Simulation summary

crystal; symmetry; theory; reflectance trough wavelength [nm]; reflectance at the dip minimum [%]
CaMgIn₂; P4/mmm; DFT-r2SCAN; 510; 53
La4SiSbSe2; P2/m; r2SCAN+rVV10; 620; 29
Hf₂TiAgN; P4/mmm; DFT-r2SCAN; 480; 47
Mg3RhPd2In3; P-62m; DFT-r2SCAN; 420; 46
Y₂In₃Sn; Pmm2; DFT-r2SCAN; 420; 56
MgPtGe2; Cmcm; DFT-r2SCAN; 540; 53
Co₂FeAl; P4/mmm; DFT-r2SCAN; 410; 49
MgNbNi₂; P4/mmm; DFT-r2SCAN; 480; 46